DFT results

detailed balance with unit sticking on rev-vdW-DF2 run on AlH2F* on Al-terminated RuAl(100) (remark: this method missed its lab check on binding energies) finished: log10(k_des/s⁻¹) at 200 °C = -6.9, log10(k_des/s⁻¹) at 300 °C = -2.7, log10(k_des/s⁻¹) at 400 °C = 0.3
detailed balance with unit sticking on optB88-vdW//rev-vdW-DF2 run on Rh(cod)Cp adsorbed on Rh(211), cod: 1,5-cyclooctadiene (remark: the same calculation in rev-vdW-DF2 missed its lab check on binding energies) finished: log10(k_des/s⁻¹) at 200 °C = -14.5, log10(k_des/s⁻¹) at 300 °C = -8.7, log10(k_des/s⁻¹) at 400 °C = -4.6
detailed balance with unit sticking on r2SCAN+rVV10//rev-vdW-DF2 run on TaCl5* on Al-terminated Al3Ta(110) (remark: the same calculation in rev-vdW-DF2 missed its lab check on binding energies) finished: log10(k_des/s⁻¹) at 200 °C = -9.1, log10(k_des/s⁻¹) at 300 °C = -4.5, log10(k_des/s⁻¹) at 400 °C = -1.4
detailed balance with unit sticking on optB88-vdW//rev-vdW-DF2 run on BHBr2 on W(110) (remark: the same calculation in rev-vdW-DF2 missed its lab check on binding energies; some starts fell apart, so it may be short-lived) finished: log10(k_des/s⁻¹) at 200 °C = -11.0, log10(k_des/s⁻¹) at 300 °C = -6.1, log10(k_des/s⁻¹) at 400 °C = -2.7